excess fluorine atom in a-Ta2N, mean over cells by r2SCAN (remark: not checked against measurements; a cell of the glass isn't fully settled; a learned potential made the glass) → zero-point correction to the activation energy of permeation (from F2 gas) 0.02 eV
the C11b MoSi2(110) / 28.2 O atoms per nm² / C11b MoSi2(110) junction, listed from the bottom up, close-packed rows parallel by PBEsol (remark: the same calculation in r2SCAN missed its lab check; an idealized interface; the parted faces rebuild; a lower structure may exist) → W_sep (weakest cleavage plane) 0.99 J/m2
hydroxyl-covered monoclinic HfO2(-111) with OH densities of 2.3 nm⁻² (terminal) and 2.3 nm⁻² (bridging), surface O atom (bonded to 3 Hf, and to Hf of the adsorbate; 1.3 Å below the adsorbate-free surface's top heavy atom) beside the adsorbed product of the step O-Hf(OMe)3* + H2O → O-Hf(OH)(OMe)2* + MeOH (earlier: Hf(OMe)4 monomer binds at O-H and loses OMe as MeOH), coverage 0.76 per nm² by r²SCAN+rVV10 (remark: the product may have lower forms) → minimum O–Hf bond length 2.21 Å, longest O–Hf bond 2.27 Å, surface–adsorbate O–Hf bond length 2.12 Å
aqueous [PtCl5(OH)]²⁻, octahedral, singlet by ωB97M-V/SMD//B3LYP-D4 with 12 explicit outer waters → total intrinsic atomic orbital (IAO) charge on the outer waters -0.38 e
a-SiO2 with OH coverage of 4.1 nm⁻², N atom (bonded to 2 C and Zr, and to Si of the surface) of intact adsorbed Zr(NMe2)4, coverage 0.69 per nm² by HSE06 ΔSCF on r²SCAN+rVV10 geometries (remark: its lab check passed, but had no case like this; one small patch, and a learned potential made the glass; the surface is metastable, as it has a lower form; at best metastable, as a reacted form is lower) → BE(N 1s) relative to E_vac of the surface prior to adsorption (single-line experimental calibration) 403.83 eV
amorphous InGaZnO4 (a-InGaZnO4), O atom (neighbours Ga at 1.88 Å (which has 4 O), Ga at 2.01 Å (5 O), Zn at 2.08 Å (5 O), In at 2.19 Å (6 O)), defect-free, quenched sample 6, 1 eV broadening, energy scale calibrated to ZnO's measured peak by r²SCAN with half a core hole (remark: not checked against measurements; a learned potential made the glass) → σ_peak (O K-edge absorption, 1st of 3 peaks) 1.17 Mb, oxygen K-edge photoabsorption cross section at peak 2 of 3 0.81 Mb, maximum cross-section of the 3rd of 3 peaks in the O K-edge absorption spectrum 0.71 Mb
the gas-phase ion-pair formation e⁻ + WHCl → WH⁺ + Cl⁻ + e⁻ by CCSD(T)//ωB97X-D3(BJ) (remark: not checked against measurements) → reaction threshold energy from thermochemistry at 0 K 8.75 eV
reaction MoCpCl* → Mo(Cp)* + Cl* on Mo(110) by r²SCAN+rVV10//rev-vdW-DF2 (remark: this method puts whole depositions too far uphill) → surface reaction energy ΔE, each adsorbate in its own cell 0.05 eV
hexagonal MgAu2Ga (P63/mmc), r2SCAN structure by HSE06 + Boltzmann transport with a constant mean free path (remark: the same calculation in r2SCAN missed its lab check; so anisotropic that a polycrystal's value can lie far from the mean) → Hall carrier concentration nH at 295 K (from the magnitude of the mean RH) 2.20 ×10²² cm⁻³, ratio of Hall mobility to mean free path (in nm) at 295 K 2.03 cm²/Vs
F_O in an amorphous-ZrO2 stack with TiN(001) electrodes on both sides, 2.0 Å from the electrode's outer plane at interface 1, at a site bonded to 1 Ti + 3 Zr, 8.6×10¹³ per cm² by LAK (remark: one site in one model; includes another atom's leaving its site; includes a wider rearrangement of the stack; the oxide holds a little charge at the Fermi level; only its sign was checked against measurements) → ΔΦe, positive for increasing effective work function -0.11 eV
cubic TiN (Fm-3m), substrate-free layer, 0.64 nm thick, parallel to the (100) plane, 3 atomic layers, with 5.6 H atoms/nm² adsorbed in an ordered layer on the top face, 300 K, current along [001] by RPBE on rescaled r²SCAN geometries (remark: not checked against measurements) → G_ball/W (ΔEF = -0.2 eV) 7.15 G₀/nm, G_ball/W (ΔEF = -0.1 eV) 6.96 G₀/nm, G_ball/W (ΔEF = +0.1 eV) 7.11 G₀/nm, G_ball/W (ΔEF = +0.2 eV) 8.34 G₀/nm
fragmentation of adsorbed Co(CO)3 into Co(CO)2 and CO adspecies on Si-terminated CoSi2(111) by RPBE//rev-vdW-DF2 (remark: no saddle, as the path falls straight to the products) → E_max(proposed path) − E(adsorbed reactant) 0.33 eV